Relaxed structures from a DFT study of the gas-phase protolysis ScCl2I + HI → ScClI2 + HCl

They can include metastable forms and fragments. Learned potentials proposed many of the starting structures.

A free molecule (1 Cl, 2 I and 1 Sc atoms, singlet), relaxed in ωB97X-D3(BJ):
4
pbc="F F F"
Sc -0.085 -0.004 -0.019
Cl -2.267 -0.129 -0.587
I 1.319 -2.185 0.239
I 1.033 2.319 0.366

The reactants' complex (2 Cl, 1 H, 2 I and 1 Sc atoms, singlet), relaxed in ωB97X-D3(BJ):
6
pbc="F F F"
Sc 0.021 -0.007 -0.896
Cl -2.017 0.957 -1.197
Cl 1.836 1.347 -1.116
I 0.291 -2.609 -1.251
I 0.017 -0.587 1.925
H -0.148 0.899 2.535
